Calculations on NbCu3 [I4/mmm] (on the lattice of NbAl3) with OFR2 yield a mean density of states in a window of roughly ±0.2 eV centred on E$_F$ of 1.055 states/eV per atom and a mean carrier speed at the Fermi energy of 2.604 10⁵ m/s.
Calculations on RbSc2Cl7 [Cmmm] (+1.5% biaxial strain in the (001) plane) with DD-PBE0 yield a computed lowest direct bandgap of 5.033 eV.
Calculations on Cu$_2$ZnIn$_2$Se$_5$ [No. 8] with MACE-MPA-0+D3(BJ) (machine-learned potential) (remark: without LO-TO splitting) yield a highest phonon wavenumber at q = 0 (without LO–TO splitting) of 231 1/cm.
Calculations on Sc$_3$RhNi$_2$ [No. 123] with HSE12s yield a V/N of 16.0 Å^3/atom.
With HSE06 hybrid DFT, we obtain for NiAgIn$_4$ [No. 123] a computed energy band gap of 0.00 eV.
With DFT (PBEsol), we obtain for gamma-copper(I) bromide [No. 216] a VRH shear modulus G of 12.49 GPa, a Hill Young's modulus E$_H$ of 34.83 GPa, a stiffness matrix element C11 of 64.24 GPa, a stiffness matrix element C12 of 50.35 GPa and a stiffness matrix element C44 of 18.49 GPa. Measurements on CuBr (F-43m) find a C11 of 43.5 GPa, a C12 of 34.9 GPa and a C44 of 14.7 GPa.
Calculations on Lu$_3$O$_4$Br [No. 123] with HISS yield a computed energy band gap of 3.06 eV.
Calculations on Na2CaHfTe4 [P2/m] (at 2 GPa) with DFT (PBEsol) (remark: doubtful: differences from other cells or methods may come from unequal k-meshes, smearings or other settings) yield a lowest zone-centre optic mode frequency (negative when imaginary) of 45.91 1/cm.
With r2SCAN0, we obtain for BaAsH [No. 160] (fixed BaPH cell) a computed energy band gap of 2.04 eV.
With rMS-RPBEl, we obtain for YHfN [P-6m2] a V/N of 17.6 Å^3/atom.
Calculations on PtRhAl$_2$ [No. 139] with vdW-DF2 yield a mean density of states in a window of roughly ±0.2 eV centred on E$_F$ of 0.328 states/eV per atom and a mean carrier speed at the Fermi energy of 7.400 10⁵ m/s.
Calculations on NiAl$_4$Si [No. 123] with SCAN+rVV10 yield a V/N of 16.1 Å^3/atom.
Calculations on RbInSe [No. 63] with r2SCAN meta-GGA yield a lattice parameter a of 4.113 Å, a b-axis length of 18.36 Å, a lattice parameter c of 5.376 Å, a mass per unit volume of 4.569 g/cm^3, a mean distance to the closest neighbouring atom of 3.000 Å and a smallest first-neighbour distance of rubidium of 3.469 Å.
Calculations on InAl$_3$P$_3$As [No. 156] with DFT-LDA (remark: doubtful: it includes the strain energy of another functional's geometry) yield an E$_{form}$ of -0.45 eV per atom.
Calculations on ZrMoIr6 [P4/mmm] with PET-MAD-S 1.6 (machine-learned potential) yield a bulk modulus K of 256 GPa.
Calculations on Ti$_3$S$_5$Se [No. 8] with r2SCAN+D3(BJ) yield a V/N of 19.6 Å^3/atom.
With MS2, we obtain for Cs$_3$RbS$_2$ [No. 115] a conduction-band effective mass of 0.38 m_e.
With DFT (PBEsol), we obtain for Cd$_2$HgZnSe$_3$S [No. 25] ((001) biaxial strain, ε = -1.2%) a V/N of 25.6 Å^3/atom.
With DFT (PBEsol), we obtain for In$_2$AlGaSe$_4$ [No. 1] ((001) biaxial strain, ε = -0.8%) a total energy per atom referenced to zero strain of 0.678 meV/atom and an average of the two in-plane principal stresses (tension taken as positive) of -0.539 GPa.
With HSEsol, we obtain for Ge$_2$SnN$_4$ [No. 160] a computed lowest direct bandgap of 2.263 eV.
Calculations on nickel indium sulfide [No. 12] with HSE12 yield a computed energy band gap of 1.84 eV.
Calculations on CaZn4Se4Te [Imm2] with DFT (PBEsol) yield a conduction-band effective mass of 0.12 m_e.
Calculations on Al$_4$Se$_3$S$_3$ [No. 8] with DFT-LDA (remark: doubtful) yield a hole conductivity effective mass (directional harmonic mean) of 0.641 m_e.
With GW (G0W0 from r2SCAN), we obtain for AlB$_2$N$_3$ [No. 36] (under 4 GPa pressure) a computed lowest direct bandgap of 6.533 eV.
With DFT (PBEsol), we obtain for CsKSe [No. 216] a lowest zone-centre optic mode frequency (negative when imaginary) of 85.34 1/cm, an orientationally averaged electronic relative permittivity ε$_r$,∞ of 3.536, an isotropically averaged refractive index n(λ → ∞) of 1.880 and a refractive index difference n$_e$ − n$_o$ of 0.000.
With DFT (PBEsol), we obtain for Fr$_4$ClBr$_3$ [No. 221] a lowest zone-centre optic mode frequency (negative when imaginary) of 19.17 1/cm, an orientationally averaged electronic relative permittivity ε$_r$,∞ of 2.723, an isotropically averaged refractive index n(λ → ∞) of 1.650 and a refractive index difference n$_e$ − n$_o$ of 0.000.
With r2SCAN meta-GGA, we obtain for CuSnBi [No. 216] (under 1.5 GPa pressure) (remark: without LO-TO splitting) a highest phonon wavenumber at q = 0 (without LO–TO splitting) of 112 1/cm.
With MACE-MPA-0 (machine-learned potential), we obtain for CuAg$_3$Ge$_2$S$_4$Te$_2$ [No. 1] a bulk modulus K of 45 GPa.
Calculations on tin disulfide [No. 140] with HSE06 hybrid DFT yield a mean density of states in a window of roughly ±0.4 eV centred on E$_F$ of 0.031 states/eV per atom.
With SevenNet-0 (machine-learned potential), we obtain for rhombohedral yttrium oxyfluoride a highest Γ-point phonon frequency of the simulation cell of 534.9 1/cm.
With HSE06 hybrid DFT, we obtain for YIn$_4$GaN$_6$ [No. 12] an average Y-site bond length (6 nearest neighbors) of 2.348 Å.
Calculations on Nb$_3$Mo [No. 63] with BLYP yield a computed energy band gap of 0.00 eV.